First-principles data

Cu1 Fe1 Sb1 in R3m, manganese-on-copper substitution ($\mathrm{Mn_{Cu}}$) (8-fold site), 1 in every 8 substituted by optB88-vdW → density of states within about 0.4 eV of the Fermi level 0.624 states/eV per atom, spin polarisation near the Fermi level -17.17 %, net spin moment of the cell 20.14 μB, largest spin moment on one atom 2.990 μB
Bi2 Pd1 in Pa$\bar{3}$ by HSE06 → density of states within about 0.4 eV of the Fermi level 0.382 states/eV per atom
Ag3 Cu4 in I4/mmm, nickel-on-silver substitution ($\mathrm{Ni_{Ag}}$) (12-fold site), 1 in every 15 substituted by mBEEF → density of states within about 0.4 eV of the Fermi level 0.308 states/eV per atom
KBaMo6Te6 in P-6 by optB88-vdW (remark: doubtful) → density of states within about 0.4 eV of the Fermi level 0.315 states/eV per atom
B2 Nb3 in P4/mbm, titanium-on-niobium substitution ($\mathrm{Ti_{Nb}}$) (6-fold site), 1 in every 18 substituted by PBEsol → density of states within about 0.4 eV of the Fermi level 0.346 states/eV per atom
Mo1 Re1 S3 Te1 in Pm, antimony-on-molybdenum substitution ($\mathrm{Sb_{Mo}}$) (3-fold site), 1 in every 4 substituted by vdW-DF-C09 → density of states within about 0.4 eV of the Fermi level 0.351 states/eV per atom
Ge1 H6 Zn1 in R$\bar{3}$, lithium-on-zinc substitution ($\mathrm{Li_{Zn}}$), 1 in every 4 substituted by r2SCAN → density of states within about 0.4 eV of the Fermi level 0.109 states/eV per atom
BaMg6Zn4 in P-6m2, Sn substituting for Zn (8-fold site), 1 in 12 by OFR2 → density of states within about 0.4 eV of the Fermi level 0.386 states/eV per atom
Ge1 Si1 Ti1 Zr1 in Pm, neutral silicon vacancy ($\mathrm{V_{Si}}$) (next to 2 Ge, 3 Ti and 4 Zr), periodic cell with 32 atoms by LDA → density of states within about 0.4 eV of the Fermi level 0.550 states/eV per atom
Ag1 Pt6 W1 in P4/mmm, neutral tungsten vacancy ($\mathrm{V_{W}}$), periodic cell with 32 atoms by PBEsol → density of states within about 0.4 eV of the Fermi level 0.804 states/eV per atom
HfZrAu2Ge4 in P4mm by vdW-DF3-opt1 → density of states within about 0.4 eV of the Fermi level 0.431 states/eV per atom
LaAuGa5 in P4/mmm by mBEEF → density of states within about 0.4 eV of the Fermi level 0.388 states/eV per atom
PtTa2S4Se2, Br substituting for Se in a sheet, 1 in 10 by r2SCAN → density of states within about 0.4 eV of the Fermi level 0.126 states/eV per atom
NiAs-type PtSn, indium-on-tin substitution ($\mathrm{In_{Sn}}$), 1 in every 16 substituted by LAK → density of states within about 0.4 eV of the Fermi level 0.346 states/eV per atom
N3 Nb2 Zr1 in R32, carbon-on-nitrogen substitution ($\mathrm{C_{N}}$), with 4.17% carbon by PBEsol → density of states within about 0.4 eV of the Fermi level 0.341 states/eV per atom
Hf1 N4 Nb2 Zr1 in P3m1, tungsten-on-niobium substitution ($\mathrm{W_{Nb}}$) (site 1 of 2), 1 in every 8 substituted by r2SCAN+SOC → density of states within about 0.4 eV of the Fermi level 0.246 states/eV per atom
MnCo4Ga3 in R-3m, neutral Co vacancy (8-fold site), 32-atom cell by PBEsol → density of states within about 0.4 eV of the Fermi level 0.663 states/eV per atom, spin polarisation near the Fermi level 25.76 %, largest spin moment on one atom 3.048 μB
Nb2W4Mo3 in P-3m1, neutral Nb-on-Mo antisite (next to 8 W), 36-atom cell by PBEsol → density of states within about 0.4 eV of the Fermi level 0.485 states/eV per atom
Y3Fe2Co6Ni in C2/m, neutral Fe vacancy, 36-atom cell by r2SCAN+rVV10 → density of states within about 0.4 eV of the Fermi level 0.802 states/eV per atom, spin polarisation near the Fermi level -49.86 %, net spin moment of the cell 36.69 μB, largest spin moment on one atom 2.897 μB
La2Pt2Pd4B in I4/mmm, Ni substituting for Pt, 1 in 8 by PBEsol → density of states within about 0.4 eV of the Fermi level 0.355 states/eV per atom
C3 Si4 Sn1 in R3m, neutral silicon vacancy ($\mathrm{V_{Si}}$) (next to 1 C), periodic cell with 32 atoms by GFN1-xTB (tight binding) → density of states within about 0.4 eV of the Fermi level 0.138 states/eV per atom
Mo1 N3 W2 in P$\bar{6}$m2, carbon-on-nitrogen substitution ($\mathrm{C_{N}}$) (next to 6 W), 1 in every 12 substituted by PBEsol → density of states within about 0.4 eV of the Fermi level 0.487 states/eV per atom
Mo1 N5 Ta1 W3 in P3m1, oxygen-on-nitrogen substitution ($\mathrm{O_{N}}$) (site 1 of 5), 1 in every 20 substituted by GAM → density of states within about 0.4 eV of the Fermi level 0.433 states/eV per atom
Ca1 O6 Pb2 Pt1 in Cmmm, neutral hydrogen at an interstitial site ($\mathrm{H_{i}}$), periodic cell with 30 atoms by PBEsol → density of states within about 0.4 eV of the Fermi level 0.120 states/eV per atom
Hf4 N7 Ti1 Zr2 in R3m, oxygen-on-nitrogen substitution ($\mathrm{O_{N}}$) (site 4 of 7), with 4.76% oxygen by vdW-DF3-opt1 → density of states within about 0.4 eV of the Fermi level 0.338 states/eV per atom
Pd7 Te1 in Fm$\bar{3}$m, neutral tellurium vacancy ($\mathrm{V_{Te}}$), periodic cell with 32 atoms by HSE06 → density of states within about 0.4 eV of the Fermi level 1.010 states/eV per atom
Co1 Rh2 Ru1 in P4/mmm by PBEsol → density of states within about 0.4 eV of the Fermi level 1.207 states/eV per atom, spin polarisation near the Fermi level -17.85 %, largest spin moment on one atom 1.665 μB
TaIr3Si2 in P4/mmm by r2SCAN → density of states within about 0.4 eV of the Fermi level 0.439 states/eV per atom, shear modulus (Hill average) 122.9 GPa, Young's modulus (Hill average) 323.3 GPa, elastic constant C11 552.6 GPa, elastic constant C12 106.9 GPa, elastic constant C13 214.4 GPa
La4Cu6ZnCdSn8 in I-42m by PBEsol → density of states within about 0.4 eV of the Fermi level 0.302 states/eV per atom, energy of mixing from La2Cu3ZnSn4 and La2Cu3CdSn4 in the P-4m2 structure 0.505 meV/atom
YbCuSb in P63/mmc, Ag substituting for Cu, 1 in 8 by HSE06 (remark: doubtful) → density of states within about 0.4 eV of the Fermi level 0.059 states/eV per atom
Ca2 Mg9 Sr1 in R$\bar{3}$m by r2SCAN+D3(BJ)-ATM → density of states within about 0.4 eV of the Fermi level 0.562 states/eV per atom
rhombohedral perovskite LaCuO$_{3}$ by PBEsol → density of states within about 0.4 eV of the Fermi level 0.270 states/eV per atom